{"formula": "(001)-oriented SrRuO₃/P4mm-PbTiO₃/SrRuO₃ heterostructure with SrO-terminated electrodes under short-circuit boundary conditions", "case": "13 cation planes thick, ending in TiO2, cubic perovskite SrRuO3 strained to fit the film, abrupt single-domain model, polarity named as it started", "xc": "r²SCAN+rVV10", "remark": "not checked against measurements; the film lost most of its polarization as it relaxed; sensitive to spin", "electric displacement D at the film center [μC/cm²]": 17.7}
{"formula": "(001)-oriented SrRuO₃/P4mm-BaTiO₃/SrRuO₃ heterostructure with RuO₂-terminated electrodes under short-circuit boundary conditions", "case": "17 cation planes thick, ending in BaO, cubic perovskite SrRuO3 strained to fit the film, abrupt single-domain model, with Ca in place of all the outermost cations at its top interface, polarized toward the top interface", "xc": "r²SCAN+rVV10", "remark": "not checked against measurements; sensitive to spin", "electric displacement D at the film center [μC/cm²]": 22.3}